First-principles data

Ni substituting for Cu at the (211) twin boundary of θ-CuAl₂, 1.36 solute atoms per nm²
functional: r2SCAN
remark: may include another fault beside the boundary
shortest Ni-Al distance: 2.40 Å
shortest Ni-Cu distance: 2.44 Å
Bader charge of the Ni solute: -3.18 e
expansion normal to the boundary, relative to the clean one: -0.03 Å

non-crystalline In–Ga–Zn oxide with [In]:[Ga]:[Zn] = 2:1:3, O atom (bonded to 3 In and 1 Ga at 1.89 to 2.43 Å), defect-free, quenched sample 4
functional: r²SCAN with semicore states
remark: such values missed their lab check; a learned potential made the glass
quadrupole coupling C_Q of ¹⁷O: 3.39 MHz

ZnO(101̄0) (wurtzite, clean surface), C atom (in C2H5; bonded to 2 H and C, and to Zn of the surface) of the adsorbed product of the step ZnEt2 → ZnEt* + Et*, coverage 0.75 per nm²
functional: r²SCAN+rVV10
remark: the product may have lower forms
shortest bond length C-H: 1.09 Å
longest bond length C-H: 1.10 Å
bond length C-C: 1.53 Å
bond length C-Zn (to the surface): 1.98 Å
height above the adsorbate-free surface's top heavy atom: 2.1 Å

YAl₃N₄ in No. 8, Li-on-Y substitution (Li(Y)), an ordered alloy
functional: r²SCAN with HSE06 band edges
remark: the host's gap may be too narrow; not converged with the cell's size
transition level above valence band (+2/+1): 0.46 eV
transition level below conduction band (+2/+1): 3.25 eV
transition level above valence band (+1/0): 1.18 eV
transition level below conduction band (+1/0): 2.53 eV
transition level above valence band (0/-1): 1.86 eV
transition level below conduction band (0/-1): 1.85 eV

0.25 ML O(hcp)/Ru(0001)-(2×2), surface Ru atom (bonded to 9 Ru, and to N and Si of the adsorbate; 1.2 Å below the adsorbate-free surface's top heavy atom) beside reacted SiH2(NEt2)2 (split into C8H20N2Si (on O and Ru) and 2 × H (on Ru)), coverage 0.57 per nm²
functional: RPBE ΔSCF on r²SCAN+rVV10 geometries
remark: its lab check passed, but had no case like this; other products may be lower
core-level Ru 3d5/2 binding energy (from the Fermi level, calibrated to one measured line): 279.89 eV
core-level Ru 3d5/2 binding-energy shift (relative to the substrate's own line): -0.10 eV

monoclinic ZrO₂ in No. 14, C-C pair (C(O)–C(O)), charge -1, spin 1/2, on the O site with 4 Zr at a mean 2.21 Å and the O site with 3 Zr at a mean 2.09 Å, about C1 symmetry, nucleus: O with 3 Zr at 2.03 to 2.16 Å, 2.99 Å from the atom with the most spin
functional: HSE06
remark: this charge is never the stable one
net p spin on the atom (in its PAW sphere): 0.014 electrons

2H-WSe₂, P-Ta pair (P(Se)–Ta(W)), 2H polytype, at the measured lattice, charge 0, Cs symmetry, atom: the defect's P, with 2 W and 1 Ta as neighbours
functional: r2SCAN
single-atom (Einstein) wavenumber (stiffest axis, with all other atoms held): 358 cm-1
single-atom (Einstein) wavenumber (middle axis, with all other atoms held): 345 cm-1
single-atom (Einstein) wavenumber (softest axis, with all other atoms held): 328 cm-1

the aqueous half-reaction [Ce(C2H6O7P2)(H2O)7]²⁺ + e⁻ ⇌ [Ce(C2H6O7P2)(H2O)6]⁺ + H2O, ligand, in any protonation state: 1-hydroxyethane-1,1-diphosphonate
functional: ωB97M-V/SMD//B3LYP-D4 with 12 explicit outer waters
remark: the method's mean absolute error on like measurements is 0.19 V
standard reduction potential vs SHE: 1.96 V

am-In₂O₃, In atom (bonded to 5 O; to 6 O without the defect; 2.64 Å from the defect) at an O vacancy (charge 0; the missing O was bonded to 4 In; nearest metals In at 1.7 Å, In at 2.2 Å, In at 2.3 Å, In at 2.6 Å and In at 3.8 Å)
functional: r2SCAN
remark: not checked against measurements; a learned potential made the glass; it may ionize in a larger cell; includes a lasting rearrangement of the glass; with the core hole its sign may differ
initial-state In 1s binding-energy shift (relative to its element's mean in the defect-free film): 0.51 eV
initial-state In 1s binding-energy shift (relative to the same atom without the defect): 0.31 eV

a-InGaZnO₄ obtained at a quenching rate of 3 K ps⁻¹, O atom (bonded to 1 Ga and 3 Zn; 4.00 Å from the defect) at an O vacancy (charge 0; the missing O was bonded to 2 In and 2 Zn; nearest metals In at 1.9 Å, In at 1.9 Å, Zn at 2.2 Å, Zn at 2.3 Å and Ga at 3.4 Å)
functional: r2SCAN
remark: not checked against measurements; a learned potential made the glass; with the core hole its sign may differ
initial-state O 1s binding-energy shift (relative to its element's mean in the defect-free film): 0.17 eV
initial-state O 1s binding-energy shift (relative to the same atom without the defect): -0.16 eV

GaSb in No. 216, in tension along [110], other stresses relaxed
functional: RPBE
true tensile stress (at 30% tensile strain): 7.32 GPa

fluorinated monoclinic HfO2(-111), with 18.3 F per nm², ligand transfer F* + Al(CH3)3 → CH3* + AlF(CH3)2, which hands CH3 to a top Hf atom (originally bonded to 5 F and 3 O; already with 1 CH3 in place of as many F), 1.31 nm² cell
functional: r²SCAN+rVV10
remark: the starting surface has a lower form; the surface is metastable, as it has a lower form
C-Hf distance at the transition state (a bond that the reaction forms): 2.59 Å
Al-F distance at the transition state (a bond that the reaction forms): 1.92 Å
Al-C distance at the transition state (a bond that the reaction breaks): 2.10 Å
F-Hf distance at the transition state (a bond that the reaction breaks): 2.06 Å
lower bound on the transition state's imaginary frequency: 266 cm-1

polar orthorhombic (Pca21) HfO2 with Al on 12.5% of the cation sites and compensating vacancies on 3.12% of the O sites, (111) film at 0% biaxial strain, one quasi-random Hf28Al4O62 cell, uniform polarization reversal with the polar and spacer layers swapping roles
functional: LDA
remark: the same calculation in r2SCAN+rVV10 missed its lab check; a more distorted form of the stress-free polar phase is lower; another path to the same state is lower; real films switch at far lower fields
intrinsic coercive field from the path's steepest slope (forward): 6.7 MV/cm
intrinsic coercive field from the path's steepest slope (backward): 5.5 MV/cm

amorphous SiO2 with one OH group to six Si (modelled as Si36O75H6), reaction Si-O + CH3OH → Si-OCH3 + H-O of one molecule with one Si-O bond, at one 1.61 Å bond picked for a low product, with the attacked Si bonded to 4 O, and the leaving O to 2 Si at an angle of 141° to the bond
functional: transition-state theory on r²SCAN+rVV10
remark: not checked against measurements; the glass is a bond-switching model; no tunnelling or back reaction
log10 of the prefactor in s⁻¹ (including the zero-point term, 900 °C): 13.5

sublimation 1/2 Fe2(C4H14NSi2)4(s) → FeC8H28N2Si4(g) (C4H14NSi2 has SMILES C[SiH](C)[N-][SiH](C)C), molecular crystal, space group P-1, 1 formula unit per primitive cell
functional: PBE0-D4//rev-vdW-DF2
remark: the same calculation in rev-vdW-DF2 missed its lab check on differences between like compounds; the crystal's bond lengths may be wrong, to judge by measurements
sublimation enthalpy at 298 K: 163.8 kJ/mol

Lu-doped polar orthorhombic Hf₀.₅Zr₀.₅O₂ (Pca2₁) with Lu on 6.25% of cation sites and charge-compensating vacancies on 1.56% of O sites, clamped to the polar phase's (001) plane at +2% biaxial strain, in its own lowest orientation, one quasi-random Hf15Zr15Lu2O63 cell
functional: r²SCAN+rVV10
mean Bader charge of Lu: 2.21 e
mean Bader charge of Hf: 2.73 e
mean Bader charge of Zr: 2.69 e
mean Bader charge of O: -1.36 e